{"formula": "ordered NbAs0.125P0.875", "sg": "Cmm2", "case": "-0.8% isotropic strain within the (010) plane", "xc": "HSE12s", "mean atomic volume [Å^3/atom]": 15.6}